clean platinum (111) surface, reaction Ru(tmm)(CO)3 → C7H5O3Ru* + H* (by C-H scission; Ru(tmm)(CO)3 = tricarbonyl(trimethylenemethane)ruthenium) at a full inhibitor layer of trimethoxy(propyl)silane (bound by Si(nPr)(OMe)3 → SiC6H15O3* + ½ H2; 1.8 per nm²), 1.67 nm² cell, gas at 10 Pa / transition-state theory on optB88-vdW//r²SCAN+rVV10 (remark: not checked against measurements; an unconfirmed saddle; assumes that the H is carried off; with estimated vibrations) / log10 of the net turnover frequency in s⁻¹ at 150 °C, neglecting competing reactions: -12.9 / log10 of the net turnover frequency in s⁻¹ at 250 °C, neglecting competing reactions: -10.8 / log10 of the net turnover frequency in s⁻¹ at 350 °C, neglecting competing reactions: -9.3
Nb in Im-3m, #229, Ge replacing Nb at the coherent twin interface with (112) twin plane, after sliding sideways from the ideal structure / r2SCAN / net atomic charge of Ge from Bader analysis, site nearest the fault plane: -1.13 e / dNN(Ge), site closest to fault plane: 2.808 angstrom / QTAIM charge of Ge at a site remote from the fault: -1.13 e / nearest-neighbor distance of Ge far from the fault: 2.853 angstrom / ΔV_rel at a site remote from the fault plane: -3.8 Å³
a-TiO2 (4.1 OH/nm²), reaction O-H* + Ru(tmm)(CO)3 → O-Ru(CO)3(tmm·H)* (Ru(tmm)(CO)3 = tricarbonyl(trimethylenemethane)ruthenium) at a full inhibitor layer of 3-hexyne (bound by hexyne + H* → C6H11*; 2.7 per nm²), less one molecule per cell,, 1.46 nm² cell / HSE06-D3(BJ)//r²SCAN+rVV10 (remark: not checked against measurements; one patch of a glass that a learned potential made) / saddle-point energy relative to the isolated reactants: 0.64 eV / transition-state energy relative to the adsorbed state: 1.38 eV / increase in TS energy caused by the inhibitor, relative to the uninhibited surface, each at its best site: 0.43 eV / energy change of reaction from isolated reactants to adsorbed products: -0.63 eV
interstitial H near the Si4O5N2/Si(001) interface, 0.9 Å into the Si from interface 1, bonded to 1 N at charge +1, bonded to 1 Si at charge -1 / HISS (remark: one site in one model; a metastable level in HSE06; a lower state of another sort isn't counted; the same calculation in HSE06 missed its lab check) / (0/-1) charge transition level above the Si VBM: 0.54 eV